[r2SCAN+D3(BJ)] FrAu2CuS2 (space group C2/m) (remark: doubtful: it includes the strain energy of another functional's geometry): formation energy = -0.56 eV/atom
[r2SCAN meta-GGA] LiNaZnS2 (space group C2/c): formation energy = -1.19 eV/atom
[DFT-LDA] Rh₂PtCuAl₄ (space group R3̄m, #166): formation energy = -0.83 eV/atom
[PET-OMat-S (machine-learned potential)] SbAu₃ (space group Pmmn, #59): formation energy = 0.02 eV/atom
[DFT (PBEsol)] TaNbWAg3 (space group Pm): formation energy = 0.40 eV/atom
[DFT (PBEsol)] Mg₅OTe₄ (space group I4̄m2, #119): formation energy = -1.06 eV/atom
[r2SCAN meta-GGA] Ba3ZnO (space group Pm-3m): formation energy = -1.13 eV/atom
[DFT-LDA] TaW₃Si₈ (space group Pmmm, #47) (remark: doubtful: it includes the strain energy of another functional's geometry): formation energy = -0.47 eV/atom
[r2SCAN meta-GGA] MgYAuAg (space group F-43m): formation energy = -0.58 eV/atom
[RPA@r2SCAN] BaB2SiS6 (space group P1): formation energy = -1.16 eV/atom
[HSE06 hybrid DFT] CdSnF₆ (space group P312, #149) (remark: doubtful: it includes the strain energy of another functional's geometry): formation energy = -2.50 eV/atom
[r2SCAN meta-GGA] MgCdGe₂P₄ (space group I4̄, #82): formation energy = -0.28 eV/atom
[LAK] Ag₂CuPSe₄ (space group I4̄, #82) (remark: doubtful: it includes the strain energy of another functional's geometry): formation energy = -0.20 eV/atom
[HSE06 hybrid DFT] Ba₃P₆N₈O₆ (space group P3̄, #147): formation energy = -1.69 eV/atom
[mBEEF] Al3InSi2S2 (space group C2): formation energy = -0.39 eV/atom
[MS0] Nb₅MoC₃N₃ (space group P3m1, #156): formation energy = -0.69 eV/atom
[r2SCAN+D3(BJ)] Hf₂TaV₃C₄ (space group C2, #5): formation energy = -0.77 eV/atom
[r2SCAN meta-GGA] PdIn₄Sb (space group C2/m, #12) (remark: doubtful: it includes the strain energy of another functional's geometry): formation energy = -0.09 eV/atom
[SOGGA11] B₂NP (space group I4̄2d, #122): formation energy = -0.43 eV/atom
[r2SCAN+SOC] In₃B₂NAs₄ (space group R3m, #160) (remark: doubtful: it includes the strain energy of another functional's geometry): formation energy = 0.14 eV/atom
[vdW-DF-cx] Na₂InScS₄ (space group P3̄m1, #164): formation energy = -1.58 eV/atom
[r2SCAN meta-GGA] MgGeZn₃O₅ (space group Imm2, #44): formation energy = -1.61 eV/atom
[DFT-LDA] Mg4RhZn (space group P4/mmm): formation energy = -0.22 eV/atom
[r2SCAN meta-GGA] BaTaRuAs₂ (space group I4̄m2, #119): formation energy = -0.79 eV/atom
[r2SCAN+rVV10] ScMnFe₄ (space group F4̄3m, #216): formation energy = -0.02 eV/atom
[r2SCAN meta-GGA] La₂RhAu (space group R3m, #160): formation energy = -0.80 eV/atom
[TPSS] Ca₂Pt₂Sn (space group Immm, #71) (remark: doubtful: it includes the strain energy of another functional's geometry): formation energy = -0.88 eV/atom
[r2SCAN meta-GGA] Y₂TeS (space group P6₃/mmc, #194): formation energy = -1.98 eV/atom
[DFT-LDA] HfPb₂GeO₈ (space group Cmm2, #35) (remark: doubtful: it includes the strain energy of another functional's geometry): formation energy = -2.05 eV/atom
[SCAN] Pd2AuCu3 (space group P4/mmm) (remark: doubtful: it includes the strain energy of another functional's geometry): formation energy = -0.13 eV/atom
[RPA@r2SCAN] Ni2In-type strontium fluoride: formation energy = -4.04 eV/atom [lab value: SrF2 (Fm-3m): formation enthalpy -1215 kJ/mol, or -4.198 eV/atom (298 K)]
[DFT-LDA] lanthanum niobate (space group P2/c, #13) (remark: doubtful: it includes the strain energy of another functional's geometry): formation energy = -3.54 eV/atom